Task: estimate the DFT-r2SCAN result for low-density a-InGaZnO$_{4}$ (5.53 g/cm³) with interstitial H (E$_{F}$ at the CBM, referenced to ½H$_{2}$) (remark: a learned potential made the glass; not checked against measurements).
Answer: standard deviation over sites of the formation energy (charge +1) 0.24 eV and standard deviation over sites of the formation energy (charge -1, counting only the hydride at -1) 0.30 eV